DFT results

When Cu2ZnSnSe3S (P1) is calculated with PET-OMAD-S+D3(BJ) (machine-learned potential), the energy of mixing from Cu2ZnSnS4 and Cu2ZnSnSe4 in the I-4 structure is 1.018 meV/atom.